According to PBE, ordered GeS<sub>0.4</sub>Te<sub>0.6</sub> (Cm) has a directionally averaged hole effective mass (harmonic mean) of 0.070 m0.

According to PBEsol, the (11-20) surface of ordered Hg<sub>0.5</sub>Zn<sub>0.5</sub>Te (P3m1) (6.7 Å film) has an electron affinity of 3.78 eV.

According to rev-vdW-DF2, As<sub>2</sub>S<sub>2</sub>Se (I4<sub>1</sub>md) has a m<sub>e</sub>* of 1.03 m0.

According to SevenNet-0+D3(BJ) (machine-learned potential), PbZr<sub>3</sub>O<sub>8</sub> (Cmmm) has a compression modulus of 178 GPa.

At the PBEsol level, the (11-20) surface of SnGe (P3m1) (8.6 Å film, hydrogen-capped) shows an electron affinity of 3.95 eV.

According to PBE, a Mn dopant on an Ir site (Mn<sub>Ir</sub>) (next to 4 Co and 8 Ir) in CoIr (P4/nmm) (6.25% Mn) has a length of lattice vector a of 2.698 Å, a unit-cell parameter c of 14.05 Å, a doped-site bond distance d<sub>avg</sub>, averaged over the 12 nearest neighbours of 2.700 Å and a ΔV<sub>atom</sub>/V<sub>atom</sub> of -0.431 %.

At the PBE level, a neutral Ti-on-Al antisite (next to 2 Al, 6 Ga and 4 Ti) in TiGaAl (I41md) (24-atom cell) shows a mean density of states in a window of roughly ±0.4 eV centred on E<sub>F</sub> of 0.513 states/eV per atom.

At the PBE level, the (11-20) surface of Au2Ge2Te5 (P-3m1) (6.3 Å film) shows a mean distance to the closest neighbouring atom of 2.726 Å, an extent of the slab's atomic coordinates along the surface normal of 4.503 Å and a minimum atomic pair distance r<sub>min</sub> of 2.654 Å.

According to PBE, the (100) surface of Fe5Ni2 (C2/m) (4.1 Å film) has a mean density of states in a window of roughly ±0.2 eV centred on E<sub>F</sub> of 1.097 states/eV per atom, a spin polarisation of the electronic states near the Fermi level of -66.29 % and a maximum site-projected spin moment of 2.793 Bohr magnetons.

At the LDA level, the (11-20) surface of AlBN<sub>2</sub> (P3m1) (5.7 Å film) shows a calculated electronic band gap of 2.40 eV.

According to PBE, ordered W<sub>0.6</sub>Mo<sub>0.4</sub>Si<sub>2</sub> (C2/m) (remark: doubtful: it includes the strain energy of another functional's geometry) has a heat of formation of -0.39 eV atom⁻¹.

According to r2SCAN, K3NbO8 (I-42m) has a calculated maximum gap around the Fermi energy of 3.297 eV and a calculated E<sub>gap</sub> (HOMO-LUMO) of 3.297 eV.